Task: estimate the ωB97M-V/SMD//B3LYP-D4 with no outer waters and a literature proton hydration energy result for the formation of neutral [Au(OH)(H2O)] and H⁺ from the [Au(H2O)2]⁺ cation in water (remark: this method missed its lab check; the method's mean absolute error on like measurements is 4.1 log units).
Answer: pK_a at 25 °C 1.5 and ΔrG° at 25 °C 8.6 kJ mol⁻¹

Task: estimate the LAK on r2SCAN geometries result for an O atom (neighbours Ga at 1.80 Å (which has 4 O), In at 2.15 Å (5 O), In at 2.19 Å (5 O); 2.53 Å from the defect) at an O vacancy holding one H (charge +1; as H on metal; the missing O was bonded to 1 In, 2 Ga and 1 Zn; nearest metals Ga at 1.8 Å, Zn at 2.0 Å, Ga at 2.3 Å, In at 2.6 Å and In at 3.3 Å) in amorphous multicomponent oxide with In, Ga and Zn cations in a mole ratio of 2:1:3 (remark: such values missed their lab check; a learned potential made the glass).
Answer: C_Q(¹⁷O) 5.25 MHz and asymmetry parameter of the nuclear quadrupole interaction 0.49